Simulation summary

formula & space group & system & method & result \\
\hline
Sc8As3Se5 & I4/mmm & face: (1 1 0) & r²SCAN & surface energy of the lowest termination of (110) 0.54 J/m²; work function of the lowest termination of (110) 3.11 eV \\
B2 La1 Ni2 & C2/c & face: (1 1 0) & r²SCAN & surface energy of the lowest termination of (110) 0.99 J/m²; work function of the lowest termination of (110) 2.46 eV \\
MgS & F-43m & face: (1 1 0) & r2SCAN+rVV10 & surface energy of the lowest termination of (110) 0.773 J/m² \\